Crystal  Case  Method  Remark  Result
amorphous Al2O3 with 7.2×10¹⁴ OH/cm²  bis(acetylacetonato)dioxomolybdenum adsorbed on a full inhibitor layer of acetylacetone (enol) (bound by Hacac + OH* → C5H7O2* + H2O; 3.6 per nm²), in-plane cell area 1.11 nm²  r2SCAN+rVV10  crowded by its periodic images; one patch of a glass that a learned potential made; the slab has a lower form  shortest distance from the molecule's O to an inhibitor's H 2.34 Å; height of the precursor's Mo above the undisturbed layer's top heavy atom 2.0 Å; net Bader charge of the adsorbed molecule -0.03 e
clean TiN(100)  RuO4 adsorbed on a full inhibitor layer of butanoic acid (bound by nPrCOOH → C4H7O2* + ½ H2; 5.6 per nm²), in-plane cell area 1.78 nm²  r2SCAN+rVV10  the adsorbed precursor is ionized, so this holds only at about one per cell  shortest distance from the molecule's O to an inhibitor's H 2.24 Å; height of the precursor's Ru above the undisturbed layer's top heavy atom 0.6 Å; net Bader charge of the adsorbed molecule -0.67 e
clean tungsten (110) surface  tricarbonyl(cycloheptatriene)molybdenum adsorbed on a full inhibitor layer of aniline (bound by aniline → C6H6N* + ½ H2; 2.7 per nm²), in-plane cell area 1.48 nm²  r2SCAN+rVV10  -  shortest distance from the molecule's O to an inhibitor's H 2.45 Å; height of the precursor's Mo above the undisturbed layer's top heavy atom 1.5 Å; net Bader charge of the adsorbed molecule -0.09 e